- Al4P3Sb (space group Amm2), +2% uniaxial strain along [100], other dimensions held: GFN1-xTB (tight binding) elastic strain energy 3.348 meV atom⁻¹, uniaxial stress (tension positive) 2.367 GPa
- YPdAg4 (space group F-43m): r2SCAN D_calc 9.208 g/cm^3, mean nearest-neighbour (NN) spacing 2.862 Å, length of lattice vector a 7.675 Å, average nearest-neighbor distance at the 16-coordinate Y site 3.218 Å
- AlSnZr4 (space group I422): SCAN N(E) within ~0.2 eV of EF 0.726 states/eV per atom
- Au2KRbSSe (space group Amm2), -0.5% (001) biaxial strain: TPSSh calculated smallest valence-to-conduction band gap at the same k-point 2.894 eV
- CdGa4O8Zn (space group F-43m): PET-OMat-S (machine-learned potential) compression modulus 157 GPa
- Al2CuMn (space group P4/mmm): LDA lowest optical phonon frequency at Γ (imaginary shown as negative) 184.4 cm^-1
- TiZr2 (space group I4/mmm): r2SCAN cell volume per atom 21 Å3/atom
- GePb2Sn2 (space group R-3m): PET-MAD-S 1.6 (machine-learned potential) lowest optical phonon frequency at Γ (imaginary shown as negative) 18.87 cm^-1
- Sc3Se2Te2 (space group C2/m): PBEsol compression modulus 50 GPa
- CuRu5 (space group P-62m): PBEsol electron-phonon resistivity at 300 K 25 μΩ cm
- NbRuSi (space group P4/nmm): MACE-MPA-0 (machine-learned potential) shear modulus (VRH average) 89.91 GPa, VRH-averaged elastic modulus E 233.2 GPa, elastic stiffness constant C11 234.4 GPa, elastic stiffness constant C12 121.6 GPa, elastic stiffness constant C13 174.9 GPa, elastic stiffness constant C33 430.1 GPa
- Ag2BaF8Ti (space group P2/m), at 8 gigapascals: SevenNet-l3i5 (machine-learned potential) cell volume per atom 14 Å3/atom
- In2N3Sc (space group P-3m1), -1% (0001) biaxial strain: GW (G0W0 from HSE06) calculated energy gap 2.3 eV
- Al3Ga (space group Cmmm): PBEsol N(E) within ~0.2 eV of EF 0.387 states/eV per atom, polarization-averaged intraband plasma energy 11.99 eV, ρ × λ (directional average) 5.253 10⁻¹⁶ Ω m²
- Cu3Ni2Zr (space group Cmmm): HSE06 cell volume per atom 13 Å3/atom
- CrIr3Ni3V (space group P-6m2): r2SCAN cell volume per atom 13 Å3/atom
- Cu2CdSiSe2Te2 (space group Fmm2): r2SCAN length of lattice vector a 8.386 Å, b-axis length 8.458 Å, c-axis length 11.34 Å, D_calc 5.622 g/cm^3, mean nearest-neighbour (NN) spacing 2.455 Å
- La3Ga (space group I4/mmm): r2SCAN (ρλ)_c 11.06 10⁻¹⁶ Ω m²
- Mg2O3Zn (space group Cmc2_1): PET-OMAD-S (machine-learned potential) lattice thermal conductivity at room temperature, averaged over x, y and z 23.58 W/(m·K), isotopically pure lattice thermal conductivity κ_pure at room temperature, averaged over x, y and z 24.99 W/(m·K)
- BaBi2CaI2O4 (space group Amm2): r2SCAN lowest optical phonon frequency at Γ (imaginary shown as negative) 45.38 cm^-1, average high-frequency dielectric constant 4.551, long-wavelength index of refraction (isotropic average) 2.133
- L12 Ag3Au (space group Pm-3m): r2SCAN lowest optical phonon frequency at Γ (imaginary shown as negative) 95.97 cm^-1
- HfO2 (space group Pca21), -4.5% uniaxial strain along [001]: r2SCAN lowest optical phonon frequency at Γ (imaginary shown as negative) 131.4 cm^-1, lattice thermal conductivity at room temperature, averaged over x, y and z 13.66 W/(m·K), isotopically pure lattice thermal conductivity κ_pure at room temperature, averaged over x, y and z 13.71 W/(m·K) [experimental value: unstrained HfO2 (phase not stated): thermal conductivity = 1.7 W/(m K) (typical insulator ceramic)]
- GaN2Sc (space group P3m1), uniaxial strain ∥ [1-100]: -1.5%: r2SCAN length of lattice vector a 3.339 Å, c-axis length 5.296 Å, D_calc 4.590 g/cm^3, mean nearest-neighbour (NN) spacing 1.984 Å, minimum first-shell distance around Ga 1.946 Å, distance from Ga to its farthest first-shell neighbor 2.020 Å
- BeHSbSr (space group P3m1), uniaxial strain ∥ [0001]: -3%: HSE06 calculated smallest valence-to-conduction band gap at the same k-point 2.744 eV, elastic strain energy 4.227 meV atom⁻¹, uniaxial stress (tension positive) -2.365 GPa